First-principles data

GdV(BO₃)₂ (R3̄, No. 148), element: Li
functional: derived from the filling of voids (a learned potential's choice of filling)
theoretical specific capacity for lithium insertion: 81 mAh/g